Calculated properties

Compound & Space group & System & Functional & Remark & Result & experiment \\
\hline
Pt$_2$SnSe$_6$ & #148 & - & PBE+D3(BJ) & - & average volume per atom 21.6 A^3/atom & - \\
Bi$_2$Sb$_4$Te$_5$Se$_4$ & - & two-dimensional crystal & DFT-r2SCAN & doubtful & CBM depth below vacuum 4.65 eV & - \\
TiSiO$_4$ & #44 & (110) face, 9.7-Å-thick slab & rigid-ion Morse (force field) & - & surface energy γ 1.32 J/m^2 & - \\
zinc-blende SnC & F-43m & (110) surface, 7.2 Å film, hydrogen-capped & MS2 & - & ionization potential 4.72 eV & - \\
AlScBr$_6$ & #148 & - & PET-OMat-S (machine-learned potential) & - & bulk modulus K 24 GPa & - \\
MgO & #225 & (001) face, 6.3-Å-thick slab & DFT-PBEsol & - & surface energy γ 1.01 J/m^2 & surface energy = 1.15 J/m² ((001) face, extrapolated to 0 K) \\
Ru$_3$NiSi$_8$ & #221 & - & PET-OMat-S (machine-learned potential) & doubtful: the cell and its end members may not have kept one structure & NiSi$_2$–RuSi$_2$ mixing energy (Fm$\bar{3}$m endmembers as reference) -19.09 meV atom⁻¹ & - \\
CoTiSi & #62 & - & rev-vdW-DF2 & - & electronic density of states near the Fermi level (within about 0.4 eV) 0.788 states/eV per atom & - \\